Computed values

At the HSE06 hybrid DFT level, Ni_Ge in α-PbO2-type GeO₂ (1 of 8 replaced) shows a calculated energy of the lowest unoccupied state relative to the highest occupied state of 2.599 eV. At the HSE06 hybrid DFT level, Pd substituting for Cu in chalcopyrite CuBSe2 [I-42d] (25% Pd) shows a calculated energy of the lowest unoccupied state relative to the highest occupied state of 0.817 eV, a M_tot per cell of 1 μB and a max. atomic spin moment ms of 0.541 μB. At the HSE06 hybrid DFT level, Si substituting for As in InAsS [P21/m] (1 in 8) shows a calculated energy of the lowest unoccupied state relative to the highest occupied state of 0.000 eV. At the DFT-LDA level, Tl₃CoCl₅ [I4/mcm, tetragonal] shows a calculated energy of the lowest unoccupied state relative to the highest occupied state of 0.207 eV. At the DFT (PBEsol) level, Ag_Ta in TaAs [I4₁md, tetragonal] (1 of 18 replaced) shows a calculated energy of the lowest unoccupied state relative to the highest occupied state of 0.000 eV. At the PBE0-1/3 level, WCl₄ [C2/m, monoclinic] shows a calculated energy of the lowest unoccupied state relative to the highest occupied state of 2.431 eV. According to DFT (PBEsol), Hf_Lu in LuH₃ [P3̄c1, trigonal] (1 of 6 replaced) has a calculated energy of the lowest unoccupied state relative to the highest occupied state of 0.000 eV. At the optB88-vdW level, stannite Cu₂HgSnTe₄ shows a calculated energy of the lowest unoccupied state relative to the highest occupied state of 0.000 eV. At the r2SCAN meta-GGA level, In₃Ga₃B₂As₈ [Pm, monoclinic] shows a calculated energy of the lowest unoccupied state relative to the highest occupied state of 0.072 eV. At the r2SCAN meta-GGA level, Pt_Ir in TiFeIrGa [F4̄3m, cubic] (1 of 8 replaced) (remark: doubtful) shows a calculated energy of the lowest unoccupied state relative to the highest occupied state of 0.000 eV. According to DFT-LDA, Cu_Se (site 1 of 2) in ε-InSe (1 of 16 replaced) has a calculated energy of the lowest unoccupied state relative to the highest occupied state of 0.000 eV. According to HISS, Si_Al (site 5 of 8) in Al₂PAs [P3m1, trigonal] (1 of 32 replaced) has a calculated energy of the lowest unoccupied state relative to the highest occupied state of 0.000 eV. At the DFT (PBEsol) level, Ge₆SSe₄Te [P1, triclinic] shows a calculated energy of the lowest unoccupied state relative to the highest occupied state of 0.182 eV. At the HSE06 hybrid DFT level, neutral v_O in Sc₆Cu₂O [P2₁/c, monoclinic] (simulation box of 36 atoms) shows a calculated energy of the lowest unoccupied state relative to the highest occupied state of 0.136 eV. At the DFT-LDA level, Si_In (site 2 of 5) in In₅GaSe₆ [P3m1, trigonal] (1 of 20 replaced) shows a calculated energy of the lowest unoccupied state relative to the highest occupied state of 0.000 eV. At the DD-RSH-CAM level, Cu substituting for Zn in Zn2AlNO2 [Cmc21] (1 in 12) shows a calculated energy of the lowest unoccupied state relative to the highest occupied state of 4.484 eV, a M_tot per cell of 1 μB and a max. atomic spin moment ms of 0.882 μB. According to DFT-LDA, Sn substituting for Ga (next to 3 As and 1 Sb) in In2GaAs2Sb [P1] (1 in 6) has a calculated energy of the lowest unoccupied state relative to the highest occupied state of 0.000 eV. According to r²SCAN+rVV10, neutral v_W (site 2 of 4) in W₄MoS₇Se₃ [Cm, monoclinic] (simulation box of 30 atoms) (remark: doubtful: the moment doesn't fit the electron count, so bands are partly filled on this k-mesh) has a calculated energy of the lowest unoccupied state relative to the highest occupied state of 0.000 eV. According to PBEsol+SOC, Mg_Ru in RuAl₂ [I4/mmm, tetragonal] (1 of 9 replaced) has a calculated energy of the lowest unoccupied state relative to the highest occupied state of 0.000 eV. According to HSE06 hybrid DFT, Sn_Hg in stannite Cu₂HgSiTe₄ [I4̄2m, tetragonal] (1 of 4 replaced) has a calculated energy of the lowest unoccupied state relative to the highest occupied state of 0.000 eV and a max. atomic spin moment ms of 0.000 μB. According to DFT (PBEsol), neutral v_Zn in CsKZn₂As₂ [P3̄m1, trigonal] (simulation box of 24 atoms) has a calculated energy of the lowest unoccupied state relative to the highest occupied state of 0.000 eV. According to WC, Ta substituting for Ti in Sr2HfTiO6 [C2/m] (1 in 4) has a calculated energy of the lowest unoccupied state relative to the highest occupied state of 0.000 eV. At the HSE06 hybrid DFT level, Cu_Zn in chalcopyrite ZnSiN₂ (1 of 10 replaced) shows a calculated energy of the lowest unoccupied state relative to the highest occupied state of 2.450 eV, a M_tot per cell of 1 μB and a max. atomic spin moment ms of 0.653 μB. At the r²SCAN+D3(BJ)-ATM level, neutral v_Se (site 2 of 5) in Hf₄S₂Se₅Te [Pm, monoclinic] (simulation box of 48 atoms) (remark: doubtful: the moment doesn't fit the electron count, so bands are partly filled on this k-mesh) shows a calculated energy of the lowest unoccupied state relative to the highest occupied state of 0.000 eV. According to DFT (PBEsol), As_O (site 1 of 4) in Sr₃Sn₂O₇ [Cmcm, orthorhombic] (1 of 28 replaced) has a calculated energy of the lowest unoccupied state relative to the highest occupied state of 0.653 eV. According to TM, neutral v_Al (site 2 of 8) in Al₈N₇P [Cm, monoclinic] (simulation box of 32 atoms) has a calculated energy of the lowest unoccupied state relative to the highest occupied state of 0.000 eV. At the TASK level, neutral v_Co in AuCoO₂ [R3̄m, rhombohedral] (simulation box of 28 atoms) (remark: doubtful: the moment doesn't fit the electron count, so bands are partly filled on this k-mesh) shows a calculated energy of the lowest unoccupied state relative to the highest occupied state of 0.000 eV. At the DFT (PBEsol) level, Rh_Sn in rock-salt SnTe (1 of 16 replaced) shows a calculated energy of the lowest unoccupied state relative to the highest occupied state of 0.000 eV. According to HSE06 hybrid DFT, neutral Hᵢ in AuBe5-type UNi₅ (simulation box of 24 atoms) has a calculated energy of the lowest unoccupied state relative to the highest occupied state of 0.000 eV. At the optPBE-vdW level, a neutral Sn-on-S antisite (site 7 of 8) in HfSn2PtS8 [P3m1] (36-atom cell) shows a calculated energy of the lowest unoccupied state relative to the highest occupied state of 0.045 eV. At the HSE06 hybrid DFT level, Cd₇SnS₂Se₆ [Cm, monoclinic] shows a calculated energy of the lowest unoccupied state relative to the highest occupied state of 0.000 eV. At the HISS level, Sn substituting for V in Ca3VN3 [Cmcm] (1 in 4) shows a calculated energy of the lowest unoccupied state relative to the highest occupied state of 1.235 eV, a M_tot per cell of 1 μB and a max. atomic spin moment ms of 0.127 μB.